DFT results

formula; symmetry; theory; calculated bandgap [eV]
KSc3In2Se2S4; No. 12; DFT-HSE06; 1.47